Calculated properties

[r2SCAN] reduced-density amorphous InGaZnO₄ (ρ = 4.75 g cm⁻³), In atom (bonded to 5 O; 3.66 Å from the defect) at an O vacancy holding one H (charge -1; as H on metal; the missing O was bonded to 2 In and 1 Zn; nearest metals Zn at 1.8 Å, In at 2.3 Å, In at 2.3 Å, Ga at 3.2 Å and Ga at 3.7 Å) (remark: such values missed their lab check, which had only other elements; a learned potential made the glass; metals trap two of the electrons, and in HSE06 such forms are almost never as stable as charge +1): quadrupole coupling C_Q of ¹¹⁵In = -162 MHz, field-gradient asymmetry η = 0.44